amorphous SiO2 surface with 4.1 OH groups per nm², band of the N-C stretch of CH3 bonded to N (mixed with the C-C stretch of CH3 bonded to C; one mode per cell) at the reacting site after the step (O)2Hf(NEtMe)2* + H2O → (O)2Hf(NEtMe)(OH)* + HNEtMe (earlier: Hf(NEtMe)4 binds at O-H and loses NEtMe as HNEtMe, then the grafted group loses NEtMe as HNEtMe to another O-H), lateral cell size 1.5 nm² by DFT-PBEsol (remark: one small patch, and a learned potential made the glass; the product may have lower forms) → mean length of the stretching bonds 1.451 Å